1. cubic Sc₂O₃ (Ia3̄), silver hopping between interstitial positions, path: the lowest for long-range travel, charge +1: DFT (r2SCAN) (remark: a rival form or path lies close; not checked against measurements) minimum eigenvalue of ΔP_ij = P_ij(saddle) − ⟨P_ij(ground state)⟩, averaged over orientations, P being the elastic dipole tensor (positive for expansion) -1.3 eV, second-largest eigenvalue of the migration dipole tensor P_sad − ⟨P_gs⟩, ground state averaged over its orientations, positive sign for dilation 5.7 eV, largest principal value of the saddle-point elastic dipole tensor relative to the orientationally averaged ground-state dipole tensor (positive for lattice expansion) 8.7 eV
2. cubic CaF₂, silver hopping between interstitial positions, path: the lowest for long-range travel, charge 0: DFT (r2SCAN) (remark: the supercell may bias an open shell's anisotropy; not checked against measurements) minimum eigenvalue of ΔP_ij = P_ij(saddle) − ⟨P_ij(ground state)⟩, averaged over orientations, P being the elastic dipole tensor (positive for expansion) -3.3 eV, second-largest eigenvalue of the migration dipole tensor P_sad − ⟨P_gs⟩, ground state averaged over its orientations, positive sign for dilation 0.3 eV, largest principal value of the saddle-point elastic dipole tensor relative to the orientationally averaged ground-state dipole tensor (positive for lattice expansion) 2.8 eV
3. zinc-blende ZnS (F-43m), N migration by the interstitial mechanism, path: the lowest for long-range travel, charge -1: DFT (PBEsol) (remark: a rival form or path lies close; not checked against measurements) minimum eigenvalue of ΔP_ij = P_ij(saddle) − ⟨P_ij(ground state)⟩, averaged over orientations, P being the elastic dipole tensor (positive for expansion) -3.8 eV, second-largest eigenvalue of the migration dipole tensor P_sad − ⟨P_gs⟩, ground state averaged over its orientations, positive sign for dilation 0.6 eV, largest principal value of the saddle-point elastic dipole tensor relative to the orientationally averaged ground-state dipole tensor (positive for lattice expansion) 3.9 eV
4. sinoite (Si₂N₂O), carbon hopping between interstitial positions, path: the lowest for long-range travel, charge 0: DFT (PBEsol) (remark: a rival form or path lies close; not checked against measurements) minimum eigenvalue of ΔP_ij = P_ij(saddle) − ⟨P_ij(ground state)⟩, averaged over orientations, P being the elastic dipole tensor (positive for expansion) -3.8 eV, second-largest eigenvalue of the migration dipole tensor P_sad − ⟨P_gs⟩, ground state averaged over its orientations, positive sign for dilation 1.0 eV, largest principal value of the saddle-point elastic dipole tensor relative to the orientationally averaged ground-state dipole tensor (positive for lattice expansion) 11.6 eV